DFT results

Q: What does HSE06 on r2SCAN geometries give for an O atom (bonded to 2 In, 1 Ga and 1 Zn; 2.96 Å from the defect) at an O vacancy holding one H (charge +1; as H on metal; the missing O was bonded to 2 In and 1 Ga; nearest metals Ga at 2.0 Å, In at 2.3 Å, In at 2.7 Å, Zn at 3.7 Å and Ga at 3.8 Å) in amorphous indium gallium zinc oxide with an atomic ratio of In:Ga:Zn = 10:1:1 (remark: such values missed their lab check; a learned potential made the glass)?
A: The ¹⁷O quadrupolar coupling constant C_Q is 1.66 MHz.

Q: What does r2SCAN meta-GGA give for an O atom (bonded to 3 Ga and 1 Zn at 1.88 to 2.49 Å) in amorphous indium gallium zinc oxide with an atomic ratio of In:Ga:Zn = 1:4:1 (pristine, quenched model 3) (remark: such values missed their lab check; a learned potential made the glass)?
A: The ¹⁷O quadrupolar coupling constant C_Q is 5.63 MHz and the ηQ is 0.50.

Task: estimate the r2SCAN meta-GGA result for an O atom (bonded to 3 Ga at 1.86 to 1.89 Å) in amorphous indium gallium zinc oxide with an atomic ratio of In:Ga:Zn = 2:3:1 (pristine, quenched model 5) (remark: such values missed their lab check; a learned potential made the glass).
Answer: ¹⁷O quadrupolar coupling constant C_Q 4.45 MHz and ηQ 0.46

Q: What does r2SCAN meta-GGA give for an O atom (bonded to 1 In, 2 Ga and 1 Zn at 1.83 to 2.33 Å) in amorphous indium gallium zinc oxide with an atomic ratio of In:Ga:Zn = 1:3:2 (pristine, quenched model 8) (remark: such values missed their lab check; a learned potential made the glass)?
A: The ¹⁷O quadrupolar coupling constant C_Q is 2.10 MHz and the ηQ is 0.29.

Task: estimate the r2SCAN meta-GGA result for an O atom (bonded to 4 In; 2.61 Å from the defect) at an O vacancy with one H 4.3 Å away (charge -1; as H on metal; the missing O was bonded to 2 In and 1 Ga; the metals nearest to the vacant site are In at 1.8 Å, In at 2.0 Å, In at 2.2 Å, In at 2.3 Å and In at 3.8 Å) in In-Ga-O in the amorphous phase (In:Ga at. ratio 2:1) (remark: such values missed their lab check; a learned potential made the glass; it may ionize in a larger cell; metals trap two of the electrons, and in HSE06 such forms are almost never as stable as charge +1).
Answer: ¹⁷O quadrupolar coupling constant C_Q 3.24 MHz and ηQ 0.36

Task: estimate the HSE06 on r2SCAN geometries result for an O atom (bonded to 1 In and 2 Ga; 2.69 Å from the defect) at an O vacancy holding one H (charge -1; as H on metal; the missing O was bonded to 1 In and 2 Ga; nearest metals Ga at 1.6 Å, Ga at 2.0 Å, In at 2.2 Å, Ga at 3.3 Å and Ga at 3.3 Å) in In-Ga-O in the amorphous phase (In:Ga at. ratio 1:5) (remark: such values missed their lab check; a learned potential made the glass; metals trap two of the electrons, and in HSE06 such forms are almost never as stable as charge +1).
Answer: ¹⁷O quadrupolar coupling constant C_Q 4.08 MHz

Q: What does LAK on r2SCAN geometries give for an O atom (bonded to 3 In and 1 Zn; 3.67 Å from the defect) at interstitial H (charge -1; as a hydroxyl; nearest metals Zn at 2.2 Å, In at 2.4 Å, In at 2.5 Å, In at 2.7 Å and In at 3.1 Å) in In-Zn-O in the amorphous phase (In:Zn at. ratio 5:1) (remark: such values missed their lab check; a learned potential made the glass; the structure isn't a minimum in HSE06; it may ionize in a larger cell; metals trap two of the electrons, and in HSE06 such forms are almost never as stable as charge +1; includes a lasting rearrangement of the glass)?
A: The ¹⁷O quadrupolar coupling constant C_Q is 1.35 MHz.

Q: What does LAK on r2SCAN geometries give for an O atom (bonded to 4 In; 2.55 Å from the defect) at an O vacancy (charge +2; the missing O was bonded to 2 In, 1 Ga and 1 Zn; nearest metals In at 1.9 Å, Ga at 2.0 Å, In at 2.6 Å, In at 2.9 Å and Zn at 3.2 Å) in amorphous In-Ga-Zn oxide (In:Ga:Zn = 3:1:2) (remark: such values missed their lab check; a learned potential made the glass; includes a lasting rearrangement of the glass; the sign means little, as η is near 1)?
A: The ¹⁷O quadrupolar coupling constant C_Q is -2.57 MHz.

Task: estimate the LAK on r2SCAN geometries result for an O atom (bonded to 3 In and 1 Ga; 3.97 Å from the defect) at interstitial H (charge -1; as H on metal; nearest metals In at 1.8 Å, Zn at 2.5 Å, Ga at 2.9 Å, In at 3.1 Å and Ga at 3.1 Å) in amorphous InGaZnO4 generated with a cooling rate of 3 K/ps (remark: such values missed their lab check; a learned potential made the glass; usually not the lowest form at this charge; includes a lasting rearrangement of the glass).
Answer: ¹⁷O quadrupolar coupling constant C_Q 2.15 MHz

Task: estimate the HSE06 on r2SCAN geometries result for an O atom (bonded to 3 In and 1 Zn at 2.07 to 2.15 Å) in amorphous In-Zn oxide (In:Zn = 2:1) (defect-free, quenched sample 4) (remark: such values missed their lab check; a learned potential made the glass; the sign means little, as η is near 1).
Answer: ¹⁷O quadrupolar coupling constant C_Q 0.59 MHz

Q: What does HSE06 on r2SCAN geometries give for an O atom (bonded to 1 In and 2 Zn; 2.85 Å from the defect) at an O vacancy (charge 0; the missing O was bonded to 4 Zn; nearest metals Zn at 1.6 Å, Zn at 1.8 Å, Zn at 1.9 Å, Zn at 2.6 Å and Ga at 3.5 Å) in amorphous indium gallium zinc oxide with an atomic ratio of In:Ga:Zn = 1:3:6 (remark: such values missed their lab check; a learned potential made the glass)?
A: The ¹⁷O quadrupolar coupling constant C_Q is 5.12 MHz.

Task: estimate the HSE06 on r2SCAN geometries result for an O atom (bonded to 3 Ga; 2.40 Å from the defect) at interstitial H (charge -1; as H on metal; nearest metals Ga at 1.6 Å, Ga at 2.1 Å, Ga at 2.5 Å, Ga at 3.0 Å and Ga at 3.7 Å) in Ga-Zn-O in the amorphous phase (Ga:Zn at. ratio 5:1) (remark: such values missed their lab check; a learned potential made the glass; usually not the lowest form at this charge; includes a lasting rearrangement of the glass).
Answer: ¹⁷O quadrupolar coupling constant C_Q 5.26 MHz